Simulation summary

| formula | case | theory | remark | quadrupole coupling eQVzz/h of ²⁷Al [MHz] | net spin on the atom (in its Voronoi cell) [electrons] |
|---|---|---|---|---|---|
| 2H-AlN | P at the N position, charge +1, spin 1/2, about C3v symmetry, nucleus: Al with 3 N at 1.85 Å and 1 P at 2.42 Å, 2.42 Å from the atom with the most spin | PBEsol on HSE06 geometries | - | 18.2 | 0.065 |
| theta-Al2O3 | F at the O position, charge 0, spin 1/2, on the O site with 3 Al at a mean 1.79 Å, about Cs symmetry, nucleus: Al with 6 O at 1.87 to 2.00 Å, 3.35 Å from the atom with the most spin, mean of 2 alike | r²SCAN on HSE06 geometries | this charge is never the stable one | -2.72 | 0.005 |